Simulation summary

1. Ta-Mo compound Ta2Mo in I4/mmm: DFT-r2SCAN (remark: metallic, and in good metals electrons carry most of the heat) ratio of bulk modulus to shear modulus 3.87, vl 4.50 km/s, transverse sound velocity 1.97 km/s, mean sound velocity vm 2.23 km/s, Debye temperature 258 K, theoretical minimum κL 0.71 W/m·K
2. Ta-Fe-Pt compound Ta2FePt in P4/mmm: DFT-r2SCAN total magnetic moment per atom 0.00 μB/atom